Calculated properties

According to PBEsol, the (11-20) face of CuRh3 in P-6m2 (d_slab = 6.7 Å) has a surface energy per unit area of 2.60 J/m^2.

At the PBEsol level, the (100) face of PtTiBa in P4/nmm (d_slab = 11.3 Å) shows a surface energy per unit area of 1.06 J/m^2.

According to r²SCAN, the (110) face of Zn3Ni2Pd2 in R-3m (d_slab = 10.5 Å) (remark: doubtful: it includes the strain energy of another functional's geometry) has a surface energy per unit area of 1.57 J/m^2.

According to r²SCAN, the (100) surface of NiSi2P3 in Imm2 (7.0 Å film) has a surface energy per unit area of 1.01 J/m^2.

At the HISS level, the (11-20) face of Ru3V2Ge2 in R3m (d_slab = 10.4 Å) (remark: doubtful: it includes the strain energy of another functional's geometry) shows a surface energy per unit area of 2.59 J/m^2.

According to PBEsol, the (001) face of SnIn4Mg4 in I4/mmm (d_slab = 8.8 Å) has a surface energy per unit area of 0.67 J/m^2.

According to HISS, the (101) face of NiPt2Fe3 in P4/mmm (d_slab = 10.3 Å) (remark: doubtful: it includes the strain energy of another functional's geometry) has a surface energy per unit area of 1.83 J/m^2.

According to PET-OMat-S (machine-learned potential), the (10-11) face of Cu3Ag2 in R-3m (d_slab = 4.7 Å) has a surface energy per unit area of 1.10 J/m^2.